First-principles data

crystal, system, method, remark, quadrupole coupling C_Q of ¹⁷O [MHz]
underdense amorphous InGaZnO₄ of density 5.53 g/cm³, "O atom (bonded to 1 In and 2 Ga at 1.85 to 2.18 Å), pristine, quenched model 4", LAK on r2SCAN geometries, such values missed their lab check; a learned potential made the glass, 4.80